{"formula": "V₄Rh₅", "case": "(100)-oriented slab, film thickness ~8 Å, {110}-oriented with respect to the parent cubic axes, Ir in place of the outermost Rh", "xc": "HSE12", "electron work function [eV]": 4.5}
{"formula": "tetragonal TaNb₄Ga₃", "sg": "I4/mcm", "case": "(101) surface, d_slab = 4.5 Å", "xc": "HSE", "electron work function [eV]": 4.1}
{"formula": "W3GaAl3Ge2", "sg": "C2", "case": "(001) surface, 20.0 Å film", "xc": "r²SCAN", "electron work function [eV]": 4.4}
{"formula": "Ti6O", "sg": "Cmmm", "case": "(010) surface, 4.1 Å film", "xc": "GGA-PBEsol", "electron work function [eV]": 3.7}
{"formula": "tetragonal Pd₂Au₂Bi", "sg": "P4/mbm", "case": "(100) surface, d_slab = 7.2 Å", "xc": "HSE", "remark": "doubtful: the cells may differ in a second way, such as a distortion that only some of them made, so their differences needn't come from the stated change", "electron work function [eV]": 4.2}
{"formula": "cubic BaPdSn", "sg": "P2₁3", "case": "(001) surface, d_slab = 3.5 Å", "xc": "GGA-PBEsol", "electron work function [eV]": 3.5}
{"formula": "SrPd2ZnAl", "sg": "I-4m2", "case": "(100) surface, 8.3 Å film", "xc": "LDA", "electron work function [eV]": 4.0}
{"formula": "tetragonal LaRhSb₂", "sg": "P4/nmm", "case": "(101) surface, d_slab = 12.0 Å", "xc": "GGA-PBEsol", "electron work function [eV]": 4.1}
{"formula": "orthorhombic HfTa₃Si₂", "sg": "Fmm2", "case": "(110) surface, d_slab = 6.6 Å", "xc": "HSE", "electron work function [eV]": 3.9}
{"formula": "tetragonal Mg₈Bi", "sg": "I4/mmm", "case": "(100) surface, d_slab = 4.9 Å", "xc": "GGA-PBEsol", "electron work function [eV]": 3.5}
{"formula": "CaGa4", "sg": "C2/m", "case": "(010) surface, 12.1 Å film", "xc": "SCAN+rVV10", "electron work function [eV]": 4.1}
{"formula": "Sc2NiIn2Sn4", "sg": "Cmmm", "case": "(110) surface, 12.4 Å film", "xc": "GGA-PBEsol", "electron work function [eV]": 4.1}
{"formula": "orthorhombic CrIr₅", "sg": "Cmmm", "case": "(010) surface, d_slab = 11.4 Å", "xc": "r²SCAN", "remark": "doubtful", "electron work function [eV]": 5.3}
{"formula": "hexagonal Mg₃Pd₂Ag₃", "sg": "P6̄2m", "case": "(101̄0) surface, d_slab = 12.6 Å", "xc": "mBEEF", "electron work function [eV]": 4.0}
{"formula": "Pd₂Te₃", "case": "(101̄0)-oriented slab, ≈11 Å thick, Te → Se substitution at the outermost Te sites", "xc": "r²SCAN", "electron work function [eV]": 5.2}
{"formula": "cubic TaMn", "sg": "Pm3̄m", "case": "(110) surface, d_slab = 8.6 Å", "xc": "HSE", "electron work function [eV]": 4.8}
{"formula": "simple cubic Po", "case": "(311) surface, d_slab = 8.0 Å", "xc": "HSE12", "electron work function [eV]": 4.3}
{"formula": "tetragonal LuMn₂Ge₂", "sg": "I4/mmm", "case": "(100) surface, d_slab = 5.8 Å", "xc": "HSE", "remark": "doubtful", "electron work function [eV]": 4.2}
{"formula": "hexagonal Sc₄SnBiN₂", "sg": "P6̄m2", "case": "(112̄0) surface, d_slab = 6.6 Å", "xc": "r2SCAN+D3(BJ)", "electron work function [eV]": 3.4}
{"formula": "CaZn2Al2", "case": "(100) film, about 8 Å thick, with Ge for the outermost Al", "xc": "r²SCAN", "electron work function [eV]": 3.9}
{"formula": "orthorhombic AgInBi", "sg": "Immm", "case": "(100) surface, d_slab = 4.2 Å", "xc": "r²SCAN", "electron work function [eV]": 4.6}
{"formula": "orthorhombic Zr₂Co₂Al", "sg": "Immm", "case": "(010) surface, d_slab = 10.4 Å", "xc": "GGA-PBEsol", "electron work function [eV]": 4.3}
{"formula": "orthorhombic MnNi₅", "sg": "Cmmm", "case": "(100) surface, d_slab = 3.5 Å", "xc": "r²SCAN", "electron work function [eV]": 4.5}
{"formula": "tetragonal TaRh₂Zn", "sg": "I4/mmm", "case": "(100) surface, d_slab = 6.1 Å", "xc": "GGA-PBEsol", "electron work function [eV]": 4.6}